DFT results

compound  space group  system  experiment  functional  remark  result
rhombohedral Al7PAs6  R3m, No. 160  -1.2% uniaxial strain along [0001]  -  PET-OMat-S (machine-learned potential)  -  energy relative to the unstrained cell 1.325 meV/atom; uniaxial stress, positive in tension -1.524 GPa
orthorhombic HfSnO4  Cmmm, No. 65  -1% biaxial strain in the (001) plane  -  hybrid DFT (HSE06)  -  calculated smallest direct gap 4.178 eV
cubic MnCd2Al  Fm-3m, No. 225  -  -  PET-OMat-S (machine-learned potential)  without LO-TO splitting  highest zone-center phonon 188 cm⁻¹
TlGaS2  -  freestanding sheet  -  DFT (PBEsol)  doubtful  ionization energy 5.65 eV
wurtzite CdTe  P6_3mc, No. 186  -  CdTe (F-43m): Poisson's ratio = 0.4; CdTe (zinc blende, F-43m): Debye temperature = 163 K (from elastic constants); CdTe (zincblende, F-43m): longitudinal speed of sound = 3.4 km/s (300 K), transverse speed of sound = 1.7 km/s (300 K)  PET-OMAD-S+D3(BJ) (machine-learned potential)  -  elastic constant C44 11.01 GPa; Poisson's ratio (Hill average) 0.372; longitudinal speed of sound in a polycrystal 3.183 km/s; transverse speed of sound in a polycrystal 1.435 km/s; elastic Debye temperature 150.2 K
VTe2  -  freestanding sheet, on the lattice of MoTe2  -  DFT-LDA  -  magnetic moment 0.27 μB per atom
monoclinic ordered Mg0.125Zn0.875O  Pm, No. 6  -  -  DFT-LDA  -  hole mass (harmonic mean over directions) 0.553 m_e
GeBiSbSe4  I-4m2  -  -  DFT-LDA  without LO-TO splitting  highest zone-center phonon 136 cm⁻¹